{"compound": "F-covered Mo(110) surface", "system": "F coverage of 10.7 atoms/nm²", "method": "RPBE on rescaled rev-vdW-DF2 geometries", "remark": "the same calculation in rev-vdW-DF2 missed its lab check on pure metals", "average F adsorption energy referenced to gaseous HF less half a H2 molecule, negative if exothermic [eV]": -0.95}
{"compound": "a layer of atomic F on the Cu(100) surface", "system": "5.1 F atoms/nm²", "method": "BEEF-vdW on rescaled rev-vdW-DF2 geometries", "remark": "the same calculation in rev-vdW-DF2 missed its lab check on pure metals", "average F adsorption energy referenced to gaseous HF less half a H2 molecule, negative if exothermic [eV]": -0.33}
{"compound": "a layer of atomic F on the Ni/Si-terminated NiSi(010) surface", "system": "axes b < a < c, 5.2 F atoms/nm²", "method": "BEEF-vdW on rescaled rev-vdW-DF2 geometries", "remark": "the same calculation in rev-vdW-DF2 missed its lab check on pure metals", "average F adsorption energy referenced to gaseous HF less half a H2 molecule, negative if exothermic [eV]": -1.59}